DFT results

In<sub>2</sub>O<sub>3</sub> (Ia-3) doped with rhenium to 9.5×10²⁰ cm⁻³ (3.12% of the indium sites), periodically repeated neutral dopants, site with 6 O neighbors and point symmetry -3, r2SCAN lattice constants of the pristine host, no SOC by HSE06 on r2SCAN geometries (remark: not checked against measurements; unreliable, as the coarse k-mesh may polarize the carriers falsely) -> total magnetic moment per dopant 3.27 Bohr magnetons, local magnetic moment of Re 2.42 Bohr magnetons, magnetic moment on the ligands of Re 0.13 Bohr magnetons
Zn2SnO4 (P4122) with Ta on 12.5% of the Zn sites (3.1×10²¹ cm⁻³), periodic array of neutral dopants, site beside 6 O, at the undoped r2SCAN lattice, site symmetry 1, no spin-orbit coupling by HSE06 on r2SCAN geometries (remark: not checked against measurements) -> total magnetic moment per dopant 1 Bohr magnetons, local magnetic moment of Ta 0.70 Bohr magnetons, magnetic moment on the ligands of Ta 0.04 Bohr magnetons
carbon-doped AlAs (F-43m) with a dopant concentration of 6.8×10²⁰ atoms/cm³ (3.12% of the aluminum replaced), periodically repeated neutral dopants, lattice constants fixed at the undoped r2SCAN values, no SOC by r²SCAN (remark: not checked against measurements) -> total magnetic moment per dopant 0.68 Bohr magnetons, local magnetic moment of C 0.10 Bohr magnetons, magnetic moment on the ligands of C 0.13 Bohr magnetons
nitrogen-doped Si<sub>3</sub>Ge (P-4m2) containing 1.9×10²⁰ cm⁻³ of substitutional N_Si (0.521% of that sublattice), ordered alloy, periodic neutral doping, site next to 4 Si atoms, host r2SCAN lattice, single mirror plane at the site, without spin-orbit coupling by TASK on r2SCAN geometries (remark: not checked against measurements) -> total magnetic moment per dopant 1 Bohr magnetons, local magnetic moment of N 0.05 Bohr magnetons, magnetic moment on the ligands of N 0.28 Bohr magnetons